First-principles data

DD-PBE0 on HSE06 geometries gives the (V$_{\mathrm{O}}$ + V$_{\mathrm{O}}$) complex in hexagonal lanthanum oxide (charge -2, spin 1, on the O site with 6 La at a mean 2.73 Å and the O site with 4 La at a mean 2.39 Å, about Cs symmetry, nucleus: La with 7 O at 2.32 to 2.74 Å, 6.64 Å from the atom with the most spin, mean of 2 alike) (remark: hardly checked against measurements for such a metal; the orbital term is left out, and may be large; the isotropic part lacks core polarization) a ¹³⁹La Fermi contact hyperfine coupling of 9.74 MHz and an anisotropic ¹³⁹La hyperfine coupling constant b (A∥ = a + 2b) of -0.16 MHz.